DFT results

crystal & space group & system & theory & remark & result \\
\hline
first transition state in the aqueous oxidation of the Si-Si bond of SiF3-SiH2CH3 (a cluster model of carbon-doped silicon) by H2O2 & - & 3 further explicit waters, etchant at 1 mol/L, multistep oxidation; at this point: Si-O forms and H transfer & B3LYP-D4/C-PCM & - & d(Si–Si) for the bond to the leaving group 2.359 Å; magnitude of the imaginary wavenumber 454 cm-1; length of the forming Si–O bond 1.897 Å; ∠(forming bond, bond to LG) 88 ° \\
amorphous In-Ga-Zn-O (In:Ga:Zn = 1:2:1) & - & Zn atom (bonded to 4 O; 3.50 Å from the defect) at interstitial H (charge -1; as a hydroxyl; nearest metals Ga at 2.5 Å, In at 2.7 Å, In at 3.0 Å, Ga at 3.1 Å and Zn at 3.1 Å) & r2SCAN & not checked against measurements; a learned potential made the glass; it may ionize in a larger cell; metals trap two of the electrons, and in HSE06 such forms are almost never as stable as charge +1; without the cell's charged background, about 0.2 eV higher per unit of positive charge; with the core hole its sign may differ & initial-state Zn 1s core-level binding energy shift relative to the Zn average in the defect-free film 0.01 eV; initial-state Zn 1s core-level binding energy shift relative to the same atom in the defect-free structure 0.01 eV \\
bare Ta(110) & - & band of the bend of CH bonded to two C and two Ta (mixed with the C-C stretch of CH bonded to two C and Ta; the 5th highest in wavenumber of 9 such; 2 modes per cell) at the reacting site after the step RuCp2 → Ru(C5H5)* + C5H5*, 1.2 nm² cell & r2SCAN+rVV10 & the product may have lower forms & share of the assigned vibration in the band 58 % \\
amorphous In-Ga-Zn oxide (In:Ga:Zn = 5:1:6) & - & O atom (bonded to 4 In; 3.20 Å from the defect) at an O vacancy with one H 2.1 Å away (charge -1; as H on metal; the missing O was bonded to 2 In and 2 Zn; the metals nearest to the vacant site are In at 1.4 Å, Zn at 2.2 Å, Zn at 2.6 Å, Zn at 2.7 Å and In at 2.7 Å) & r2SCAN & not checked against measurements; a learned potential made the glass; the structure isn't a minimum in HSE06; it may ionize in a larger cell; metals trap two of the electrons, and in HSE06 such forms are almost never as stable as charge +1; without the cell's charged background, about 0.2 eV higher per unit of positive charge; with the core hole its sign may differ & initial-state O 1s core-level binding energy shift relative to the O average in the defect-free film 0.02 eV; initial-state O 1s core-level binding energy shift relative to the same atom in the defect-free structure 0.05 eV \\
single Ru adatom at an A step (with a square microfacet), with Co in every third site of its edge, of Ru(0001) & - & - & PBEsol & the same calculation in r2SCAN+rVV10 missed its lab check on barriers; a lower route may have been missed; functionals disagree on its spin; the added element's arrangement is assumed & E$_{d}$ for hopping along the lower side of the step edge 1.461 eV; descent saddle-point energy for the exchange mechanism, relative to the upper-edge adsorption site 0.677 eV \\
non-crystalline In-Zn oxide of metal composition In:Zn = 2:1 & - & O atom (bonded to 2 In and 2 Zn; 3.02 Å from the defect) at an O vacancy (charge +2; the missing O was bonded to 3 In; nearest metals In at 2.0 Å, In at 2.3 Å, Zn at 3.3 Å, In at 3.3 Å and In at 3.6 Å) & LAK on r2SCAN geometries & such values missed their lab check; a learned potential made the glass; the structure isn't a minimum in HSE06; includes a lasting rearrangement of the glass & C_Q (e²qQ/h) of ¹⁷O -2.09 MHz \\
Si(100)(2×1) with two H atoms per dimer (one on each Si) & - & etch step (*Si)2(*SiH)SiH + Br(g) → (*Si)2(*SiH)Si• + HBr(g) (Br• taking H), cell area 1.18 nm² & RPBE//r2SCAN+rVV10 & not checked against measurements; the product is barely a minimum & E$_{des}$ of the gaseous product 0.05 eV \\
non-crystalline Ga-Zn oxide of metal composition Ga:Zn = 5:1 & - & H atom (of a hydroxyl; nearest O at 1.027 and 1.48 Å; its O has Ga at 1.87 Å (which has 4 O), Zn at 2.01 Å (4 O), Zn at 2.19 Å (5 O)) at interstitial H (charge -1; as a hydroxyl; nearest metals Ga at 2.4 Å, Zn at 2.5 Å, Zn at 2.5 Å, Ga at 2.6 Å and Ga at 2.7 Å) & HSE06 on r2SCAN geometries & such values missed their lab check, which had only other elements; a learned potential made the glass; metals trap two of the electrons; includes a lasting rearrangement of the glass & ²H C_Q 0.135 MHz; η (EFG) 0.05 \\
reaction Ir(EtCp)(chd)* + O* → Ir(cyclo[C(CH2CH2)CHCHCHCH])(chd)* + OH* on Ir(100) & - & chd: 1,3-cyclohexadiene & harmonic transition-state theory on RPBE//rev-vdW-DF2 & an adsorbate's ring lies on the surface, and has nearly left its metal & log10 of the reverse rate constant in s⁻¹ at 300 °C, per site at unit coverages -20.9 \\
GaN (gallium nitride) & - & lithium-for-gallium substitution next to fluorine at an interstitial site, net magnetization 1 μB (q = 0), 0 μB (q = -1) & DD-r2SCAN & the same atoms are lower as another defect; from an extrapolated curve; such barriers missed their lab check, and real ones can be far lower & classical hole-capture energy barrier from the crossing of the configuration-coordinate curves, initial charge -1 0.18 eV \\
bare zinc-blende ZnS(110) & - & surface Zn atom (bonded to 3 S, and to Cl of the adsorbate; level with the adsorbate-free surface's top heavy atom) beside reacted SiCl4 (split into Cl3Si (on S and Zn) and Cl (on Zn)), surface coverage 0.82 nm⁻² & r2SCAN on r2SCAN+rVV10 geometries & other products may be lower & net Bader charge of the zinc atom in the ground state 0.97 e; Zn Bader charge (core-hole state, incl. hole charge) 1.45 e \\
rutile TiO$_{2}$ & - & ruthenium-for-titanium substitution, net magnetization 2 μB (q = 0), 1 μB (q = -1) & DD-r2SCAN & depends on the cell's size & offset ΔQ of the potential energy curve minima for charge states 0 and -1 1.37 amu^½ Å; maximum atomic displacement between charge states 0 and -1 0.07 Å \\
SiH$_{3}$F* on Si-terminated HfSi(210) (cell axes b < c < a) & - & - & detailed balance with unit sticking on rev-vdW-DF2 & this method missed its lab check on binding energies & log10(k$_{des}$/s⁻¹) at 200 °C 2.3; log10(k$_{des}$/s⁻¹) at 300 °C 4.8; log10(k$_{des}$/s⁻¹) at 400 °C 6.5 \\
wurtzite-structure AlN containing 12.5 at.% gallium and 12.5 at.% lutetium relative to total cations & - & cell relaxed to zero stress, single Al$_{36}$Ga$_{6}$Lu$_{6}$N$_{48}$ SQS, all units switched together via the layered hexagonal phase & HSE06 on r2SCAN+rVV10 geometries & - & computed bandgap (at the transition state) 3.73 eV \\
alpha-Al2O3 & R-3c & F on O's site next to Ga on Al's site, charge 0, spin 1/2, about C1 symmetry, nucleus: O with 3 Al at 1.82 to 1.92 Å and 1 Ga at 1.94 Å, 1.94 Å from the atom with the most spin & PBEsol on HSE06 geometries & this charge is never the stable one & isotropic part of the ¹⁷O hyperfine tensor -114 MHz; anisotropic ¹⁷O hyperfine coupling constant b (A∥ = a + 2b) -14.2 MHz; ¹⁷O C$_{Q}$ 1.98 MHz; Voronoi spin population of the atom 0.095 electrons \\
gas-phase ligand exchange between RhCl(CO)$_{2}$ and GeH$_{4}$ to form RhH(CO)$_{2}$ and GeH$_{3}$Cl & - & - & ωB97M-V//ωB97X-D3(BJ) & not checked against measurements & singlet TS enthalpy at 298 K with respect to the isolated reactants (step 1 of 2) -74.5 kJ mol⁻¹ \\
fluorine-terminated m-ZrO$_{2}$($\bar{1}$11) with a F surface density of 18.0 nm⁻² & - & reaction Zr* + 4 F* + 2 NH3(g) → Zr vacancy + ZrF2(NH2)2(g) + 2 HF(g) at a top Zr atom (originally bonded to 6 F; already out on the surface, 6.4 Å from its lattice site), with surface reconstruction, 1.33 nm² surface cell & HSE06-D3(BJ)//r2SCAN+rVV10 & r2SCAN+rVV10 missed its lab check on which materials etch; the surface has many rebuilt forms, and lower ones may exist; the surface is metastable, as it has a lower form & energy of the overall reaction per atom removed 4.85 eV \\
bare monoclinic-phase ZrO$_{2}$ ($\bar{1}$11) substrate & - & C atom (bonded to 2 C and 2 Co) of intact adsorbed dicobalt hexacarbonyl tert-butylacetylene, surface coverage 0.75 nm⁻² & r2SCAN ΔSCF on r2SCAN+rVV10 geometries & its lab check passed, but had no case like this; at best metastable, as a reacted form is lower; less sure, as electrons probably drifted into a level that the hole pulls down & E$_{B}$(C 1s) (adsorbate-free surface E$_{vac}$ = 0, calibrated to one experimental line) 288.99 eV \\
gas-phase reaction VOCl$_{3}$ + (CH$_{3}$)$_{3}$CNH$_{2}$ → VO((CH$_{3}$)$_{3}$CNH)Cl$_{2}$ + HCl & - & - & transition-state theory with Eckart tunneling on PW6B95-D3(BJ)//ωB97X-D3(BJ) & the same calculation in ωB97M-V missed its lab check on rates & log10 rate constant (cm3 molecule-1 s-1, 100 °C, high-P limit) -21.4; log10 rate constant (cm3 molecule-1 s-1, 200 °C, high-P limit) -20.1; log10 rate constant (cm3 molecule-1 s-1, 300 °C, high-P limit) -19.3; log10 rate constant (cm3 molecule-1 s-1, 400 °C, high-P limit) -18.6 \\
the reaction AlH(CH3)2* → Al(CH3)2* + H* on Al-terminated γ-TiAl(110) precovered with 8.8 Cl per nm² & - & 1.37 nm² cell & optB88-vdW//rev-vdW-DF2 & the same calculation in rev-vdW-DF2 missed its lab check on clean surfaces' barriers; the surface itself rearranges; the layer rearranges into a lower form than its reference; an adsorbed state may be short-lived; the layer has a lower arrangement that the search missed; counts from the reactant's rearranged layer; the top may be too high, as its layer is in a higher form than the reactant's; the search may have missed a lower arrangement of the layer; may include a further rebuilding of the surface; the layer is metastable & reverse activation energy relative to the separately adsorbed products 0.71 eV \\
SiH$_{2}$Cl on Ru/Si-terminated RuSi(110) (CsCl type) with 7.2 Cl/nm² precoverage & - & supercell area of 0.97 nm² & optB88-vdW//rev-vdW-DF2 & the same calculation in rev-vdW-DF2 missed its lab check on clean surfaces & formation energy (gas-phase references: SiH$_{4}$, HCl, H$_{2}$) -1.64 eV; weakening of adsorption relative to the clean surface (positive if weaker) 0.49 eV \\
orthorhombic (Pca2_1) HfO$_{2}$(001) ferroelectric capacitor with Ti-terminated TiN(111) electrodes at zero bias & - & 8 cation planes thick, rock-salt TiN strained to fit the film, abrupt single-domain model, polarization counted from cubic fluorite, with 1 O removed for each outermost cation at its top interface, polarized toward the top interface & r2SCAN+rVV10 & not checked against measurements; electrons in the film probably pin an interface's barrier & top-interface CBO shift from the stoichiometric-interface value -0.95 eV \\
an As vacancy near the interface of pseudomorphic In0.5Ga0.5P on GaAs(001) & - & 4.9 Å into the GaAs from interface 1, at a site bonded to 4 Ga & TASK & one site in one model; one charge is only metastable; the same calculation in HSE06 missed its lab check & defect transition level (+3/+2) above E$_{V}$ of GaAs -0.08 eV; defect transition level (+3/+1) above E$_{V}$ of GaAs -0.26 eV; defect transition level (+2/+1) above E$_{V}$ of GaAs -0.44 eV \\
a Si dangling bond (backed by two Si and one O) near the interface of SiO2 on Si(001) (model 3) & - & 0.7 Å into the Si from interface 2, total charge -1, reaction: Si-H + H in a bond of the channel → bare Si + H2 & r2SCAN + transition-state theory with a kT/h prefactor & one path at one site in one model; the bonds that change differ from those named; more than one step, with one saddle converged; the same calculation in HSE06 missed its lab check & decadic logarithm of the forward rate constant in 1/s, corrected for zero-point energy, at 125 °C 2.0; decadic logarithm of the forward rate constant in 1/s, corrected for zero-point energy, at 400 °C 6.7 \\
GeH4 adsorbed on amorphous HfO2 with 6.7 F per nm² & - & coverage 0.84 per nm², intact & ωB97M-V//r2SCAN+rVV10 & not checked against measurements; one small patch, and a learned potential made the glass; the surface is metastable, as it has a lower form & adsorption energy E$_{ads}$ (negative = exothermic) -0.54 eV \\
polar Pca2_1 HfO$_{2}$(001) slab between the (110) faces of two tungsten electrodes shorted together & - & 8 cation planes thick, bcc W strained to fit the film, abrupt single-domain model, polarization counted from cubic fluorite, with 1/2 O added and 1/2 H added for each outermost cation at its top interface, polarized toward the top interface, at the interface that the polarization points toward & r2SCAN+rVV10 & not checked against measurements & H(film)–W(electrode) contacts per unit interface area 6.4 per nm²; shortest contact distance between film H and electrode W atoms 1.78 Å; average contact length d$_{avg}$ from hydrogen in the film to tungsten in the electrode 1.85 Å; O(film)–W(electrode) contacts per unit interface area 19.1 per nm²; shortest contact distance between film O and electrode W atoms 2.08 Å; average contact length d$_{avg}$ from oxygen in the film to tungsten in the electrode 2.19 Å \\
SiO$_{2}$ on 4H-SiC(0001) and (000-1) & - & C atom (bonded to 2 H at 1.08 to 1.09 Å and 2 Si at 1.95 to 1.98 Å; bonded to the added H; 0.7 Å into the amorphous SiO2 from the interface at the Si face (0001) of 4H-SiC) at interstitial H (charge 0; spin moment 1 μB; 1.2 Å into the amorphous SiO2 from the interface at the Si face (0001) of 4H-SiC) in a stack & PBEsol ΔSCF on HSE06 geometries & atoms' shifts narrowly missed their lab check; one small model of the interface & initial-state contribution to the C 1s core-level shift relative to the same atom without the defect -0.71 eV; final-state contribution to the C 1s core-level shift relative to the same atom without the defect 0.52 eV \\
SiO2 on Si0.75Ge0.25(001) strained to Si & - & Ge vacancy (charge -1; spin moment 1 μB; 7.7 Å into the Si0.75Ge0.25 from the interface; nearest its centre are Si at 1.6 Å, Ge at 2.0 Å and Si at 2.0 Å) in a stack & PBEsol on HSE06 geometries & atoms' shifts narrowly missed their lab check; one small model of the interface; the alloy is an ordered stand-in & defect-induced Si 2p BE shift in the initial-state approximation (one atom, 4.4 Å from the defect center) -0.28 eV \\
Os-Al compound OsAl & Pm$\bar{3}$m & free-standing [100] nanowire (d = 0.96 nm), modeled as a periodic Al$_{8}$Os$_{8}$ cell of 16 atoms & r2SCAN & not checked against measurements; partly reconstructed from the ideal cut & per-atom excess energy E$_{exc}$ vs. bulk (0 K) 1.018 eV per atom; excess energy per unit nominal surface area at 0 K 2.90 J/m² \\
diffusion of the pair of substitutional Zn and a vacancy on Ru sites along the Σ3 (112)[1-10] symmetric tilt grain boundary in CsCl-type RuAl & - & - & RPBE & not checked against measurements; a path might leave an antisite behind & diffusion barrier along [11$\bar{1}$] 2.93 eV; minimum migration barrier over directions, relative to the bulk value 0.11 eV; migration barrier in the easiest direction minus the bulk's, plus the segregation energy -0.54 eV \\
SnS$_{2}$ (tin sulfide) & P$\bar{3}$m1 & 1T polytype, pulled in tension in the [0001] direction, other stresses relaxed & r2SCAN+rVV10 & - & d$_{min}$(Sn–S) at peak stress (neighbor pairs of the unstrained lattice) 2.57 Å; longest Sn-S distance at maximum stress among pairs that are neighbours in the undeformed lattice 2.57 Å \\
substitutional Sb on the Ru site in amorphous Ru$_{80}$P$_{20}$ & - & mean value over the sites sampled & PBEsol on r2SCAN geometries & the same calculation in r2SCAN missed its lab check; a learned potential made the glass; some hops end in hardly any well; sites were chosen for an easy hop of the host's atom & vacancy-hop activation energy relative to Ru self-diffusion (migration barrier difference minus binding energy) -1.02 eV \\